DFT results

Q: What does HSEsol+SOC give for ordered Ta₀.₅Nb₀.₅Mo(1 1 0) (P4/mmm, no. 123) (6.8 Å thick)?
A: The N(E) within ~0.2 eV of E_F is 0.819 states/eV per atom.

Q: What does HSE06 give for the (112̄0) face of chromium nitride (Cr₃N) (P6₃22, no. 182) (9.2 Å thick)?
A: The N(E) within ~0.2 eV of E_F is 0.493 states/eV per atom.

Q: What does HSE12 give for the (112̄0) face of Sr-Ca-Zn-Ga compound SrCa₂Zn₂Ga₂ (R3̄m, no. 166) (9.0 Å thick)?
A: The N(E) within ~0.2 eV of E_F is 0.233 states/eV per atom.

Q: What does BEEF-vdW give for the La-Zn-Ga compound LaZnGa₃ (P2₁/m, no. 11)?
A: The N(E) within ~0.2 eV of E_F is 0.341 states/eV per atom.

Q: What does HSE12s give for the (1 1 0) face of Ta-Nb-Ni compound TaNbNi (Fmmm, no. 69) (6.3 Å thick)?
A: The N(E) within ~0.2 eV of E_F is 0.875 states/eV per atom.

Task: estimate the HSEsol result for L12 Pt₃Ag(3 1 1) (Pm3̄m, no. 221) (3.6 Å thick) (remark: doubtful).
Answer: N(E) within ~0.2 eV of E_F 0.570 states/eV per atom

Q: What does HSE06 give for the (101) surface of La2Ni2Ag (P4/mbm) (10.1 Å film)?
A: The N(E) within ~0.2 eV of E_F is 0.568 states/eV per atom.

Q: What does PBEsol give for the (0 0 1) face of manganese iron boride (MnFeB₃) (Cmcm, no. 63) (10.3 Å thick)?
A: The N(E) within ~0.2 eV of E_F is 0.543 states/eV per atom, the electron spin polarization in an energy window around E_F is -24.11 % and the largest local spin magnetic moment μ_spin is 2.265 Bohr magnetons.

Task: estimate the PBEsol result for Hf₂Nb₂CN₂(0 1 0) (Imm2, no. 44) (8.9 Å thick).
Answer: N(E) within ~0.2 eV of E_F 0.434 states/eV per atom

Task: estimate the PBEsol result for the (1 1 0) face of Mo-Rh-Al compound MoRh₃Al₂ (P4/mmm, no. 123) (4.0 Å thick) (remark: doubtful).
Answer: N(E) within ~0.2 eV of E_F 1.011 states/eV per atom

Q: What does HISS give for a (110)-oriented slab of Mn-Fe-Pt-Ni compound Mn₄FePtNi₄ (approximately 9 Å thick, indexed in the unit cell of the ordered structure)?
A: The N(E) within ~0.2 eV of E_F is 0.164 states/eV per atom, the electron spin polarization in an energy window around E_F is 17.94 % and the largest local spin magnetic moment μ_spin is 4.367 Bohr magnetons.

Q: What does r2SCAN give for the (0 1 0) face of titanium gallium silicide (Ti₂GaSi₃) (Amm2, no. 38) (3.6 Å thick)?
A: The N(E) within ~0.2 eV of E_F is 0.789 states/eV per atom.

Task: estimate the HSE12 result for the (111) surface of Hf2Rh6C (Fm-3m) (13.7 Å film).
Answer: N(E) within ~0.2 eV of E_F 0.557 states/eV per atom

Q: What does r2SCAN give for the (101̄0) face of Sr-Ni-Cu compound Sr₂NiCu (P6₃/mmc, no. 194) (7.2 Å thick) (remark: doubtful)?
A: The N(E) within ~0.2 eV of E_F is 0.749 states/eV per atom.

Q: What does WC give for the (0 1 0) face of Pt-Ni-Zn compound PtNiZn₃ (C2/c, no. 15) (13.6 Å thick)?
A: The N(E) within ~0.2 eV of E_F is 0.310 states/eV per atom.

Task: estimate the r2SCAN result for the (11-20) surface of W2MoCrN4 (P-6m2) (5.6 Å film).
Answer: N(E) within ~0.2 eV of E_F 0.468 states/eV per atom